First-principles data

In5P2As2Sb(100) surface (space group I-4m2, no. 119), 8.6 Å thin film
functional: GGA-PBE
ionization energy: 4.67 eV

GaSb, (110) slab, ca. 9 Å thick, outermost antimony exchanged for phosphorus
functional: LDA
ionization energy: 5.07 eV

orthorhombic As, 2D sheet, 3-layer
functional: PBE+D3
ionization energy: 4.37 eV

rock-salt SnTe (space group Fm-3m), (001) surface, 15.7 Å film
functional: LDA
ionization energy: 4.33 eV

Sn2Ge2SSe3 (space group Pm), sheet, 1 layer
functional: GGA-PBE
remark: doubtful
ionization energy: 4.71 eV

ZnGeN2(11-20) surface (space group P3m1, no. 156), 9.6 Å thin film
functional: GGA-PBEsol
ionization energy: 5.20 eV

AlN(110) surface (space group F-43m, no. 216), 15.5 Å thin film
functional: GGA-PBEsol
ionization energy: 5.74 eV
expt.: AlN (P63mc): ionisation energy = 9.5 eV (air-exposed epitaxial film, unchanged after sputter and anneal, synchrotron ARUPS)

GdNaSSe(11-20) surface (space group R3m, no. 160), 6.1 Å thin film
functional: GGA-PBEsol
ionization energy: 4.36 eV